| Compound | Method | Remark | Result |
|---|---|---|---|
| Σ19 (116)[1-10] symmetric tilt grain boundary in fcc Al | r2SCAN meta-GGA | this method missed its lab check; a lower structure may exist | GB energy 0.609 J m⁻²; excess volume per unit interface area 0.31 Å |
| Σ33 [1-10] symmetrical tilt boundary on the (118) plane in b.c.c. niobium | RPBE | the same calculation in r2SCAN missed its lab check | GB energy 0.937 J m⁻² |
| asymmetric 61.9° grain boundary (1 -5 5)/(-7 -1 1) (Σ17) in CsCl-type RuAl | DFT (PBEsol) | not checked against measurements; a lower structure may exist | GB energy 1.63 J m⁻² |
| the asymmetric 22.6° grain boundary (13 -11 3)/(7 13 -9) (Σ13) in fcc Cu | r2SCAN meta-GGA | not checked against measurements | GB energy 0.79 J m⁻² |
| the (1 1 -2 10)[1-100] symmetric tilt grain boundary in hcp Ru | r2SCAN meta-GGA | this method missed its lab check | GB energy 2.093 J m⁻²; interfacial excess volume per unit area 0.26 Å |
| (31-42) TB in WC (WC type) | RPBE | not checked against measurements | GB energy 3.540 J m⁻² |
| Σ3 (441)/(225)[1-10] ATGB of CsCl-type RhAl | RPBE | not checked against measurements | GB energy 1.334 J m⁻² |
| asymmetric 40.5° grain boundary (5 -14 3)/(-5 -13 6) (Σ23) in CsCl-type ScAl | DFT (PBEsol) | not checked against measurements; may depend on the cell's size | GB energy 0.77 J m⁻² |